DFT results

crystal; space group; method; remark; result
InAlTe3; P2_1/m, no. 11; DFT (LDA); doubtful; direction-averaged hole mass mh (harmonic mean) 0.478 m0
V2Mn3Si; R-3m, no. 166; DFT-r2SCAN; doubtful; atomic volume 12.9 Å³ per atom
AgPtPd2; P4/mmm, no. 123; DFT-PBEsol; doubtful; "DOS within ~0.2 eV of EF 1.043 states/eV per atom; mean magnitude of the group velocity on the Fermi surface 3.266 10⁵ m/s"
HfNi6Sb; P4/mmm, no. 123; PET-OMat-S (machine-learned potential); -; E_form -0.33 eV/atom
ordered Mg0.4Zn0.6S0.8Se0.2; Imm2, no. 44; DFT-HSE06; -; calculated direct gap Eg,dir 3.398 eV
TiRhAl; P6_3/mmc, no. 194; DFT-HSE06; -; calculated band gap 0.00 eV
K2YTlI6; R3, no. 146; r²SCAN+D3(BJ)-ATM; -; "⟨ε∞⟩ 3.485; n_avg (long-wavelength limit, mean over directions) 1.867; refractive index difference ne − no 0.004"
Ba2Rh2Zn; R-3m, no. 166; DFT-r2SCAN; doubtful; DOS within ~0.2 eV of EF 0.600 states/eV per atom